Simulation summary

rhombohedral W3NiTiHf (R3m, no. 160); SCAN (remark: doubtful: it includes the strain energy of another functional's geometry); alloy formation enthalpy from the F-43m parent compounds HfTiNi4 and HfTiW4: 122.3 meV/atom
orthorhombic W2Ni2TiHf (Imm2, no. 44); HSE (remark: doubtful: the cell and its end members may not have kept one structure); alloy formation enthalpy from the F-43m parent compounds HfTiNi4 and HfTiW4: 202.3 meV/atom